In₄AsP₃ (space group P-43m, No. 215), interstitial Ag, chemically ordered alloy, elemental reservoirs (Δμi = 0 for all species) by r2SCAN+rVV10 with HSE06 band edges (remark: a lower state may be missing; not checked against measurements) → E_form (EF at midgap) 1.17 eV, stable charge state q at midgap EF 1 e
CuAu-ordered AlGaAs₂ (space group P-4m2, No. 115), interstitial Fe, chemically ordered alloy, elemental reservoirs (Δμi = 0 for all species) by r2SCAN with HSE06 band edges (remark: a lower state may be missing; not checked against measurements) → E_form (EF at midgap) 2.27 eV, stable charge state q at midgap EF 1 e
HfZrO4 (space group P-1), Pd on Hf's site, an ordered alloy, with the pure elements as reservoirs by r2SCAN with HSE06 band edges (remark: not checked against measurements) → E_form (EF at midgap) 10.74 eV, stable charge state q at midgap EF -2 e
wurtzite CdS (space group P63mc), interstitial Au, with the pure elements as reservoirs by hybrid DFT (HSE06) (remark: a lower state may be missing; not checked against measurements) → E_form (EF at midgap) 1.17 eV, stable charge state q at midgap EF 1 e, defect formation energy ΔHD,q (q = +1, EF = EV) 0.06 eV
HfSiO4 (space group I41/amd), Gd on Si's site, with the pure elements as reservoirs by r2SCAN with HSE06 band edges (remark: not converged with the cell's size; the guest's 4f shell is frozen; not checked against measurements) → E_form (EF at midgap) 3.48 eV, stable charge state q at midgap EF -1 e
AlInP₂ (space group P-4m2, No. 115), Rh on the Al site, chemical potentials referenced to the elemental phases by r2SCAN with HSE06 band edges (remark: a lower state may be missing; not checked against measurements) → E_form (EF at midgap) 2.19 eV, stable charge state q at midgap EF 0.00 e
2H-MoTe₂ (space group P6₃/mmc, No. 194), interstitial Ta, chemical potentials referenced to the elemental phases by rev-vdW-DF2 with HSE06 band edges (remark: a lower state may be missing; not converged with the cell's size; not checked against measurements) → E_form (EF at midgap) 1.86 eV, stable charge state q at midgap EF 0.00 e
ferroelectric Ta₂Bi₂SrO₉, Cu on the Bi site, chemical potentials referenced to the elemental phases by r2SCAN with HSE06 band edges (remark: not checked against measurements) → E_form (EF at midgap) 2.47 eV, stable charge state q at midgap EF -1 e
Si₂CN₄ (space group Aea2, No. 41), Pd on the C site, chemical potentials referenced to the elemental phases by rev-vdW-DF2 with HSE06 band edges (remark: not converged with the cell's size; not checked against measurements) → E_form (EF at midgap) 5.77 eV, stable charge state q at midgap EF -1 e
zinc-blende CdTe, Nb on the Cd site, chemical potentials referenced to the elemental phases by rev-vdW-DF2 with HSE06 band edges (remark: not checked against measurements) → E_form (EF at midgap) 1.95 eV, stable charge state q at midgap EF 1 e
Al8SbAs7 (space group F-43m), Ag on Al's site, an ordered alloy, on the 16e site with 4 As neighbours at a mean 2.48 Å, with the pure elements as reservoirs by hybrid DFT (HSE06) (remark: not checked against measurements) → E_form (EF at midgap) 2.66 eV, stable charge state q at midgap EF -1 e, defect formation energy ΔHD,q (q = 0, EF = EV) 3.12 eV, defect formation energy ΔHD,q (q = -1, EF = EV) 3.49 eV, defect formation energy ΔHD,q (q = -2, EF = EV) 4.42 eV
CdMg₃Te₄ (space group P-43m, No. 215), Cu on the Mg site, chemically ordered alloy, elemental reservoirs (Δμi = 0 for all species) by hybrid DFT (HSE06) (remark: not checked against measurements) → E_form (EF at midgap) 1.95 eV, stable charge state q at midgap EF -1 e, defect formation energy ΔHD,q (q = +1, EF = EV) 2.54 eV, defect formation energy ΔHD,q (q = 0, EF = EV) 2.60 eV, defect formation energy ΔHD,q (q = -1, EF = EV) 3.33 eV